Calculated properties

r2SCAN gives BaPtH6 (R-3m) a mass density of 5.89 g/cc, a ΔE vs. competing phases of -59 meV/atom and an energy of cohesion of 3.27 eV/atom.
AFQMC on cohesion (with the RPA's size correction) gives MgPtO3 (R3c) an atomisation energy per atom calculated with AFQMC of 4.686 eV/atom and a relative correlation contribution to the cohesive energy of 52 %.